RuO4 adsorbed on a full inhibitor layer of pyridine (bound by pyridine → C5H4N* + ½ H2; 4.7 per nm²), less one molecule per cell, on bare Cu(111) (1.48 nm² cell, gas at 10 Pa) was studied in transition-state theory on optB88-vdW//r2SCAN+rVV10 (remark: not checked against measurements; with estimated vibrations), where its log10 of the equilibrium site occupancy (fraction of sites) by the intact molecule at 250 °C, neglecting reactions equals 0.0.